crystal	space group	case	functional	remark	result	measured
HfTaSi	Pnma	-	r2SCAN	-	volume 17 Å³ per atom	-
SnGeO4	I-4m2	-	LDA	doubtful: it includes the strain energy of another functional's geometry	energy of formation -1.9 eV per atom	-
SrNi₃	#166	-	r2SCAN	doubtful: it includes the strain energy of another functional's geometry	energy of formation 0.0 eV per atom	-
CuAuAgIn	#25	1 + 1 superlattice	PBEsol	-	mean distance from Cu to its 12 nearest neighbours 2.856 Å	-
Sb₂SSe₂	-	freestanding sheet, two layers, parallel, Se over Se	LDA	-	ionization potential 5.3 eV	-
VSe₂H	-	freestanding sheet	LDA	-	ionization potential 5.9 eV	-
Sc₃C	#166	-	PBEsol	-	volume 19 Å³ per atom	-
Mo₂Ag₂CuAl₃	#99	-	EAM (force field)	-	elastic constant C44 44.17 GPa; highest zone-centre vibration of the computed cell 268.3 cm⁻¹; Poisson's ratio (Hill average) 0.353; longitudinal speed of sound in a polycrystal 4.447 km/s; transverse speed of sound in a polycrystal 2.121 km/s; elastic Debye temperature 279.1 K	-
TmPtSb	F-43m	-	HSE12	doubtful: the run may have ended in a false, metastable or unconverged electronic or spin state	calculated band gap 0.0 eV	-
InB₂	#191	-	PET-OMAD-S (machine-learned potential)	doubtful: it relaxed to a cell whose proportions differ from the given one's by over 8%	elastic constant C11 303.5 GPa; elastic constant C12 116.6 GPa; elastic constant C13 79.74 GPa; elastic constant C33 135.1 GPa; elastic constant C44 -9.89 GPa	-
WNi3	P4/mmm	-	PET-OMat-S (machine-learned potential)	-	bulk modulus 212 GPa	-
Sr₂Al₂Sn₃	#12	-	r2SCAN	-	energy of formation -0.4 eV per atom	-
MgMnW₂O₈	#3	1 + 1 superlattice	r2SCAN	not the ground state; doubtful	hole mass (harmonic mean over directions) 2.310 m_e	-
SrPt₂Sb₂	#129	-	r2SCAN	-	energy of formation -0.9 eV per atom	-
TiNbCoNiCu₂	#164	2 + 2 superlattice	r2SCAN	-	volume 13 Å³ per atom	-
Ru2Co2Cu2AlGa	P4mm	1 + 1 superlattice	r2SCAN	doubtful	shear modulus (Hill average) 80.15 GPa; Young's modulus (Hill average) 211.5 GPa; elastic constant C11 239.6 GPa; elastic constant C12 179.9 GPa; elastic constant C13 167.8 GPa; elastic constant C33 246.9 GPa	-
body-centered cubic wolfram	-	-	PET-OMAD-S (machine-learned potential)	-	longitudinal speed of sound in a polycrystal 4.829 km/s; transverse speed of sound in a polycrystal 2.473 km/s; elastic Debye temperature 329.4 K	longitudinal speed of sound 5410 m/s, transverse speed of sound 2840 m/s (bcc), Debye temperature 383 K (A2)
silicon monophosphide	-	freestanding sheet, two layers, turned 180°, P over Si	r2SCAN+D3(BJ)	-	calculated band gap 1.1 eV	-
VZnAlGa	I-4m2	1 + 1 superlattice	PBEsol	-	density of states within about 0.4 eV of the Fermi level 0.596 states/eV per atom	-
FrKAg₂Te₂	#164	-	MS-B86bl	-	calculated band gap 0.5 eV	-
rock-salt SnTe	Fm-3m	-	HSE06	-	density 6.359 g/cm³; mean distance to the nearest neighbour 3.180 Å; lattice constant a 6.360 Å; mean distance from Sn to its 6 nearest neighbours 3.180 Å	density 6.45 g/cm³ (298 K), a = 6.304 Å (NaCl structure)
Ca3MgN	Pm-3m	-	TASK	-	density of states within about 0.4 eV of the Fermi level 0.527 states/eV per atom	-
CdHgO2	Pmma	1 + 1 superlattice	r2SCAN+D4	-	density of states within about 0.4 eV of the Fermi level 0.150 states/eV per atom	-
Cu3In	Pmmn	-	r2SCAN+SOC	doubtful: it includes the strain energy of another functional's geometry	energy of formation 0.0 eV per atom	-